Calculated properties

The (1 0 1) face of HgInPt2 (I4/mmm, #139) was studied in DFT (PBE), where its work function Φ equals 4.19 eV.
The (1 0 0) face of RuSi3Th (I4mm, #107) was studied in r2SCAN+rVV10, where its work function Φ equals 4.07 eV.
Within DFT (PBE), the (0001) face of KSi6Th2 (P6/mmm, #191) is found to have a work function Φ of 1.59 eV.
Within DFT (r2SCAN), the (1 0 0) face of AgCaSi (Pnma, #62) is found to have a work function Φ of 2.41 eV.
The (1 1 0) face of B2 RuTi was studied in r2SCAN+rVV10, where its work function Φ equals 4.62 eV.
The (1 1 0) face of delta′-Al3Li (Pm-3m, #221) was studied in r2SCAN+rVV10, where its work function Φ equals 4.00 eV.
The (001) surface of CsSrAl5Sn (P4/nmm) was studied in r2SCAN+rVV10, where its work function Φ equals 1.75 eV.
Within r2SCAN+rVV10, the (1 0 0) face of GaGe2PtTh (I4mm, #107) is found to have a work function Φ of 4.06 eV.
The (20-23) face of AuMg3 (P63/mmc, #194) was studied in DFT (r2SCAN), where its work function Φ equals 3.58 eV.
The (1 0 3) face of B2BeIr2 (I4/mmm, #139) was studied in DFT (PBE), where its work function Φ equals 4.52 eV.
The (110) surface of Ba2Rh (Cmcm) was studied in DFT (PBE), where its work function Φ equals 2.35 eV.
The (1 0 0) face of gamma2′-AuCd was studied in DFT (PBE), where its work function Φ equals 4.54 eV.
The (1 0 0) face of CoLu2 (I4/mcm, #140) was studied in DFT (r2SCAN), where its work function Φ equals 2.96 eV.
The (1 1 0) face of NbRh (P4/mmm, #123) was studied in DFT (PBE), where its work function Φ equals 4.34 eV.
The (2 1 1) face of CaO4Pt3 (Pm-3n, #223) was studied in r2SCAN+rVV10, where its work function Φ equals 4.99 eV.
Within DFT (r2SCAN), the (1 0 1) face of NiSiSr (Pnma, #62) (spin-unpolarized) is found to have a work function Φ of 2.20 eV.
Within DFT (PBE), the (1 0 0) face of B2 RuZr is found to have a work function Φ of 3.50 eV.
Within DFT (PBE), the (10-11) face of AlBaSi (P63/mmc, #194) is found to have a work function Φ of 3.09 eV.
The (10-11) surface of delafossite CuRhO2 (R-3m) was studied in DFT (r2SCAN), where its work function Φ equals 5.62 eV.
The (210) surface of LiPt (Pm-3m) was studied in DFT (PBE), where its work function Φ equals 3.88 eV.
Within r2SCAN+rVV10, the (11-20) face of Pt2SbTl (P-6m2, #187) is found to have a work function Φ of 4.64 eV.
The (2 1 1) face of RhTh2 (I4/mcm, #140) was studied in DFT (r2SCAN), where its work function Φ equals 3.34 eV.
The (001) surface of ZrSbH (P4/nmm) was studied in r2SCAN+rVV10, where its work function Φ equals 4.60 eV.
Within r2SCAN+rVV10, the (1 1 1) face of AuMgSb (P4/nmm, #129) is found to have a work function Φ of 4.52 eV.
Within DFT (PBE), the (20-21) face of NiAs-type nickel antimonide (spin-unpolarized) is found to have a work function Φ of 4.54 eV.
The (1 0 0) face of zirconium monoarsenide (ZrAs) (Fm-3m, #225) was studied in DFT (r2SCAN), where its work function Φ equals 3.75 eV.
The (0 0 1) face of NbSn2 (Fddd, #70) was studied in r2SCAN+rVV10, where its work function Φ equals 4.39 eV.
Within DFT (r2SCAN), the (1 0 0) face of PPt2Ra2Si (P21, #4) is found to have a work function Φ of 1.66 eV.
The (0001) face of NbSSe (P63/mmc, #194) was studied in DFT (PBE), where its work function Φ equals 5.62 eV.
The (1 0 1) face of BaMg2Si2 (I4/mmm, #139) was studied in DFT (r2SCAN), where its work function Φ equals 1.93 eV.
Measurements on Dy (A3 (hcp), P63/mmc) find a work function of 3.09 eV (thermionic). Within DFT (r2SCAN), the (1 0 0) face of dysprosium (Dy) (Im-3m, #229) is found to have a work function Φ of 2.79 eV.
The (0 0 1) face of Ge2La3Ni4Si2 (I4/mmm, #139) (spin-unpolarized) was studied in r2SCAN+rVV10, where its work function Φ equals 2.52 eV.